First-principles data

TaN (tantalum nitride) (No. 189), ε phase, uniaxial tension along [0001], other stresses relaxed by DFT (r2SCAN) => d(Ta–N) of the most stretched bond at tensile strain ε = 12.5% 2.262 angstrom, d(Ta–N) of the most stretched bond at tensile strain ε = 15% 2.283 angstrom, d(Ta–N) of the most stretched bond at tensile strain ε = 17.5% 2.307 angstrom